Calculated properties

indium gallium oxide (amorphous, 1 In per 1 Ga), In atom (bonded to 6 O; 2.65 Å from the defect) at interstitial H (charge +1; as a hydroxyl; nearest metals Ga at 2.5 Å, In at 2.7 Å, In at 2.7 Å, Ga at 2.8 Å and In at 3.1 Å) by LAK on r2SCAN geometries (remark: such values missed their lab check, which had only other elements; a learned potential made the glass) => ¹¹⁵In C_Q 199 MHz
α-cristobalite SiO2(101) with 2.4 OSiMe3 and 2.4 OH per nm², C atom (in a molecule with no bond to the surface; bonded to 3 H and O) of intact adsorbed Hf(MeCp)2Me(OMe), coverage 0.61 per nm² by HSE06 ΔSCF on r2SCAN+rVV10 geometries (remark: not checked against measurements; one of several forms of this termination) => core-level C 1s binding-energy shift (relative to C bonded to 3 H and O in gaseous Hf(MeCp)2Me(OMe)) -1.34 eV